Calculated properties

According to rigid-ion Morse (force field), Ge2SnSiO8 [Immm] has a G_VRH of 140.1 GPa, an E_VRH of 355.9 GPa, a Poisson's ratio νH in the Hill approximation of 0.271, an aggregate compressional wave velocity VP of 8.668 km s⁻¹, a polycrystalline shear wave velocity of 4.862 km s⁻¹ and an elastic-constant Debye temperature TD of 752.5 K.

At the PET-OMat-S+D3(BJ) (machine-learned potential) level, Ga2SeS [P-6m2] shows a G_VRH of 20.05 GPa, an E_VRH of 49.96 GPa, a stiffness matrix element C11 of 103.0 GPa, a stiffness matrix element C12 of 26.55 GPa, a stiffness matrix element C13 of 9.14 GPa and a stiffness matrix element C33 of 38.53 GPa.

At the PET-MAD-S 1.6 (machine-learned potential) level, Sc₃TiN₄ [Pm-3m] shows a G_VRH of 178.0 GPa, an E_VRH of 422.6 GPa, a stiffness matrix element C11 of 466.2 GPa, a stiffness matrix element C12 of 104.3 GPa and a stiffness matrix element C44 of 176.1 GPa.

At the SevenNet-l3i5 (machine-learned potential) level, CsHfBr₃ [P6₃/mmc] shows a G_VRH of 5.27 GPa, an E_VRH of 13.23 GPa, a stiffness matrix element C11 of 8.64 GPa, a stiffness matrix element C12 of 4.46 GPa, a stiffness matrix element C13 of 4.17 GPa and a stiffness matrix element C33 of 61.12 GPa.